First-principles data

Crystal & System & Method & Remark & Result \\
\hline
β-Si$_3$N$_4$(0001) with 6.0 OH/nm² and 6.0 NH/nm² & reaction O-H* + RuO4 → O-RuO3(OH)*, 1.50 nm² cell & rev-vdW-DF2//r2SCAN+rVV10 & r2SCAN+rVV10 missed its lab check on barriers; the slab has a lower form & transition-state energy relative to the adsorbed state 1.18 eV; E$_{TS}$ − E(separated reactants) 0.85 eV \\
hydroxylated rutile SnO$_2$(110) with 4.7 terminal OH and 4.7 μ-OH per nm² & reaction O-Sn(NMe2)3* + H2O → O-Sn(NMe2)2(OH)* + HNMe2 (co-reactant's ligand exchange; following O-H* + Sn(NMe2)4 → O-Sn(NMe2)3* + HNMe2; the grafted Sn is bonded to one O and one OH of the surface), 1.29 nm² cell & RPBE//r2SCAN+rVV10 & r2SCAN+rVV10 missed its lab check on barriers; a barrierless path may exist; a lower path may exist; sensitive to the slab's thickness & forward reaction barrier from the adsorbed state 0.98 eV; saddle-point energy relative to the separated reactants 0.71 eV; ΔE‡_rev (adsorbed products) 0.60 eV \\
OH-terminated α-Al$_2$O$_3$(0001) with a bridging-OH coverage of 15.3 per nm² & reaction O-AlMe(OiPr)* → O-AlMe(OH)* + MeCH=CH2 (alkene elimination; following O-H* + AlMe2(OiPr) → O-AlMe(OiPr)* + CH4; the grafted Al is bonded to one O and one OH of the surface), 1.37 nm² cell & RPBE//r2SCAN+rVV10 & not checked against measurements & activation energy barrier (E$_a$) 2.18 eV; ΔE‡_rev (adsorbed products) 1.78 eV \\
amorphous SiO2 with 4.1 OH per nm² & etch step (*O)3Si(OH) + HCl(g) → (*O)3SiCl + H2O(g) (HCl replacing OH), at a site where one Si atom starts bonded to O at 1.59, O at 1.61, O at 1.64, O at 1.65 Å, 1.45 nm² cell & r2SCAN+rVV10 & this method missed its lab check on barriers; a lower path may exist; one patch of a glass that a learned potential made; one site of one small amorphous model; the surface is metastable, as it has a lower form & intrinsic barrier from the adsorbed state 1.36 eV; transition-state energy vs. reactants at infinite separation 0.84 eV; barrier for the reverse step, starting from the adsorbed products 0.56 eV \\
bare C54-TiSi2(001) & reaction RuCp2 → C10H9Ru* + H* (by C-H scission, with further changes of bonds; RuCp2 = bis(cyclopentadienyl)ruthenium), 1.57 nm² cell & r2SCAN+rVV10 & this method missed its lab check on barriers; a higher saddle may lie on the way; includes a rearrangement of the surface; other bonds change too; the adsorbed molecule has a nearly broken bond; the slab has a lower form & transition-state energy relative to the adsorbed state 0.33 eV \\
W(110) with a (2×1) array of threefold-coordinated O adatoms at a coverage of 0.5 ML & reaction aniline → C6H6N* + H* (by C-H scission, with the H going to the surface's O), 1.13 nm² cell & rev-vdW-DF2//r2SCAN+rVV10 & r2SCAN+rVV10 missed its lab check on barriers & transition-state energy relative to the adsorbed state 1.20 eV; E$_{TS}$ − E(separated reactants) 0.02 eV \\
Pt(111), with a quarter layer of O in fcc hollows (2×2) & reaction RuCp2 → Ru(C5H5)* + C5H5* (dissociative adsorption), 1.07 nm² cell & RPBE//r2SCAN+rVV10 & r2SCAN+rVV10 missed its lab check on barriers; a lower path may exist; its electronic state is in doubt & forward reaction barrier from the adsorbed state 1.42 eV; saddle-point energy relative to the separated reactants 1.71 eV; reverse barrier 0.17 eV; effective energy barrier (largest climb from any state to any later state on the path) 1.88 eV \\
amorphous HfO2 with 6.7 OH per nm² & reaction C3H9OSi* + H2O → C3H10OSi + OH* at a full inhibitor layer of chlorotrimethylsilane (bound by SiMe3Cl + H* → SiC3H9* + HCl; 2.5 per nm²), 1.19 nm² cell & rev-vdW-DF2//r2SCAN+rVV10 & r2SCAN+rVV10 missed its lab check on layers' densities and losses; one patch of a glass that a learned potential made & transition-state energy relative to the adsorbed state 0.99 eV; E$_{TS}$ − E(separated reactants) 0.14 eV; energy change of reaction from isolated reactants to adsorbed products -0.17 eV; reaction energy from the separated reactants to the separated products 0.45 eV; reaction energy for desorption of the gaseous product 0.61 eV \\
clean Cu(111) surface & reaction HBpin → B(pin)* + H* (HBpin = pinacolborane), 0.88 nm² cell & rev-vdW-DF2//r2SCAN+rVV10 & r2SCAN+rVV10 missed its lab check on barriers & transition-state energy relative to the adsorbed state 0.51 eV; E$_{TS}$ − E(separated reactants) 0.04 eV \\
H-terminated Si(001)-(2×1) with one subsurface P atom directly below the reaction site & reaction SiCl2(g) + H* → SiHCl2* (insertion in a surface bond) at a surface Si atom, 2.36 nm² cell & HSE06-D3(BJ)//r2SCAN+rVV10 & not checked against measurements; a barrierless path may exist; its electronic state is in doubt; other bonds change too & activation barrier relative to the start of the reaction pathway 0.64 eV; saddle-point energy relative to the separated reactants -0.55 eV; reverse barrier 1.58 eV \\
a-WO$_3$ with 4.1 OH/nm² (W native oxide model) & reaction O-H* + Ru(C6H6)(chd) → O-Ru(chd)(C6H6·H)* (Ru(C6H6)(chd) = (benzene)(1,3-cyclohexadiene)ruthenium), 1.46 nm² cell & r2SCAN+rVV10 & this method missed its lab check on barriers; a lower path may exist; one patch of a glass that a learned potential made & transition-state energy relative to the adsorbed state 1.09 eV; E$_{TS}$ − E(separated reactants) 0.10 eV \\
Mo(110) with 3.6 I/nm² on the terrace & etch step *MoI + *I → MoI2(g) (the Mo is an adatom, and takes I from the terrace), 1.12 nm² cell & r2SCAN+rVV10 & not checked against measurements; other bonds change too & forward activation energy 0.28 eV; barrier for the reverse step, starting from the adsorbed products 0.26 eV \\
amorphous carbon-doped silicon oxide (SiCOH) with a methyl/Si molar ratio of two thirds (represented by Si$_{27}$C$_{18}$O$_{45}$H$_{54}$) & reaction Si-CH3 + H2S → Si-SH + CH4 of one molecule with one Si-CH3 bond, at the bond with the lowest transition state found & PBE0-D3(BJ) on r2SCAN+rVV10 geometries & barely checked against measurements; the glass is a bond-switching model; probably about 0.2 eV too low, to judge by coupled cluster on molecules & energy barrier relative to the most stable pre-reaction complex at the bond 2.24 eV \\
clean Si(001)-(2×1) surface with a nearby C atom in the nearest equivalent top site without a bond to the reaction site & reaction Si2H6(g) → Si2H5* + H* (dissociative adsorption) at the two atoms of one dimer (bare Si and bare Si), 2.36 nm² cell & RPBE//r2SCAN+rVV10 & r2SCAN+rVV10 missed its lab check on barriers & forward reaction barrier from the adsorbed state 0.04 eV; saddle-point energy relative to the separated reactants 0.17 eV; reverse barrier 1.84 eV; effective energy barrier (largest climb from any state to any later state on the path) 0.17 eV \\
Cu2O(100) with 5.6 bridging OH per nm² (a model of copper's native oxide) & reaction butanal → C4H7O* + H* (by C-H scission), 1.43 nm² cell & rev-vdW-DF2//r2SCAN+rVV10 & r2SCAN+rVV10 missed its lab check on barriers & transition-state energy relative to the adsorbed state 1.52 eV; E$_{TS}$ − E(separated reactants) 0.89 eV \\
clean Si(001)-(2×1) with one subsurface Sn atom just below the reaction site & reaction Si2H6(g) → Si2H5* + H* (dissociative adsorption) at the two atoms of one dimer (bare Si and bare Si), 2.36 nm² cell & HSE06-D3(BJ)//r2SCAN+rVV10 & r2SCAN+rVV10 missed its lab check on barriers & forward reaction barrier from the adsorbed state 0.28 eV; saddle-point energy relative to the separated reactants -0.53 eV; reverse barrier 2.06 eV; effective energy barrier (largest climb from any state to any later state on the path) 0.28 eV \\